- orthorhombic Rb<sub>5</sub>GeP<sub>3</sub> (Pnma): r2SCAN + spin-orbit coupling valence spin splitting 0.00 meV, valence spin splitting coefficient α 0.00 eV Å, conduction spin splitting 0.00 meV, conduction spin splitting coefficient α 0.00 eV Å